First-principles data

| Formula | Space group | System | Functional | Remark | Surface energy [J/m2] |
|---|---|---|---|---|---|
| Nb10S18F3 | No. 156 | (0001) surface | r2SCAN+rVV10 | - | 0.08 |
| SrRhAl2 | Cmcm | (041) surface | r2SCAN | - | 1.01 |
| Pb11GdSbTe17 | P1 | (110) surface | r2SCAN+rVV10 | may be polar | 0.42 |
| La5CSb3 | No. 193 | (11-20) surface | r2SCAN | - | 0.82 |
| Pt19Ti13N6 | No. 221 | (111) surface | r2SCAN | - | 1.74 |
| Cd4MgO5 | No. 87 | (100) surface | r2SCAN | - | 1.02 |
| HfZrO4 | P-4m2 | (101) surface | r2SCAN | - | 1.31 |
| Zr2W3Os | R-3m | (0001) surface | r2SCAN | - | 3.08 |